[rev-vdW-DF2] Sr2Cu2HfSe5 (C2/m), (010) slab, 6.0-Å-thick slab (remark: doubtful: it includes the strain energy of another functional's geometry): specific surface energy = 0.80 J/m²
[SevenNet-0 (machine-learned potential)] Sr2ScBiO6 (P21/c), (010) slab, 5.8-Å-thick slab: specific surface energy = 0.89 J/m²
[GGA-PBEsol] Sr2AuSb (Fm-3m), (110) slab, 11.0-Å-thick slab: specific surface energy = 0.57 J/m²
[r2SCAN+rVV10] Y6PSe3S2 (C2/m), (010) slab, 11.8-Å-thick slab: specific surface energy = 1.20 J/m²
[optB88-vdW] RuIr2Cu2Al4 (I-4m2), (100) slab, 4.0-Å-thick slab (remark: doubtful: it includes the strain energy of another functional's geometry): specific surface energy = 1.08 J/m²
[WC] Ru2NiAl2 (I4mm), (110) slab, 8.3-Å-thick slab (remark: doubtful: it includes the strain energy of another functional's geometry): specific surface energy = 2.15 J/m²
[MACE-MPA-0 (machine-learned potential)] Y3Pt (Pnma), (001) surface, 16.1 Å film: specific surface energy = 0.91 J/m²
[PET-OMat-S (machine-learned potential)] LiAuS2 (C2/m), (100) surface, 6.7 Å film: specific surface energy = 0.13 J/m²
[PET-MAD-S 1.6 (machine-learned potential)] InGa2As2Sb (Imm2), (100) surface, 4.2 Å film: specific surface energy = 0.45 J/m²
[HSEsol] AgCuNiSn (Ama2), (100) slab, 8.7-Å-thick slab (remark: doubtful: it includes the strain energy of another functional's geometry): specific surface energy = 1.19 J/m²
[HSE] Zr2Ge (P-62m), (10-10) slab, 6.4-Å-thick slab (remark: doubtful: it includes the strain energy of another functional's geometry): specific surface energy = 2.13 J/m²
[r²SCAN] Rh2Au3Zn4 (P-3m1), (11-20) surface, 8.6 Å film: specific surface energy = 1.35 J/m²
[GGA-PBEsol] CoCu3In6 (P3m1), (11-20) slab, 6.7-Å-thick slab: specific surface energy = 0.86 J/m²
[rMS-RPBEl] BaSrBiAt (R3m), (11-20) surface, 7.5 Å film (remark: doubtful: it includes the strain energy of another functional's geometry): specific surface energy = 0.43 J/m²
[PET-OMAD-S (machine-learned potential)] BaRh2In (R-3m), (10-10) slab, 6.7-Å-thick slab: specific surface energy = 1.19 J/m²
[SevenNet-l3i5 (machine-learned potential)] Hf4TiC2N3 (Immm), (001) slab, 7.9-Å-thick slab: specific surface energy = 3.21 J/m²